Q: What does DFT-r2SCAN give for BeCd3Te4 (I-42m)?
A: The wavenumber of the lowest-lying optical phonon at the Brillouin zone centre (negative if imaginary) is 41.96 1/cm, the ⟨ε_∞⟩ is 7.460 and the static refractive index n(0) averaged over directions is 2.731.